We ran r²SCAN+rVV10 on an O atom (bonded to C, and to Hf of the surface) of intact adsorbed CoCp(CO)2 on bare m-HfO2(001) surface (surface coverage 0.95 nm⁻²) (remark: the surface is metastable, as it has a lower form; a bond of the surface opens) and found that its O-C bond distance is 1.28 angstrom, its distance from adsorbate O to the bonded surface Hf atom is 2.06 angstrom and its z − z(top heavy atom of the adsorbate-free surface) is 0.4 angstrom.
When an O atom (in C4H10O2Sb; bonded to C and Sb; accepting an H bond from O; one of 2 alike) of the adsorbed product of the step O-H* + Sb(OEt)3 → O-Sb(OEt)2* + EtOH on hydroxylated α-Al2O3(0001) (15.3 bridging OH/nm²) (surface coverage 0.73 nm⁻²) is calculated with r²SCAN+rVV10 (remark: the product may have lower forms), the O-C bond distance is 1.43 angstrom, the O-Sb bond distance is 2.01 angstrom, the hydrogen-bond distance to the H of the donor O–H group is 1.76 angstrom and the z − z(top heavy atom of the adsorbate-free surface) is 2.3 angstrom.
We ran r²SCAN+rVV10 on an O atom (bonded to C and Si, and to Zr of the surface; accepting an H bond from O) of intact adsorbed SiMe3(OEt) on monoclinic ZrO2(-111) hydroxylated to 4.5 bridged OH groups/nm² (surface coverage 0.75 nm⁻²) (remark: a bond of the surface opens) and found that its O-C bond distance is 1.46 angstrom, its O-Si bond distance is 1.71 angstrom, its distance from adsorbate O to the bonded surface Zr atom is 2.50 angstrom, its hydrogen-bond distance to the H of the donor O–H group is 2.04 angstrom and its z − z(top heavy atom of the adsorbate-free surface) is 1.2 angstrom.
We ran r²SCAN+rVV10 on an O atom (in C4O4W; bonded to C; one of 4 alike) of the adsorbed product of the step W(CO)5* → W(CO)4* + CO* (earlier: W(CO)6 dissociates at its bond to CO) on Cu(111) (clean surface) (surface coverage 1.14 nm⁻²) (remark: the product may have lower forms) and found that its O-C bond distance is 1.16 angstrom and its z − z(top heavy atom of the adsorbate-free surface) is 3.0 angstrom.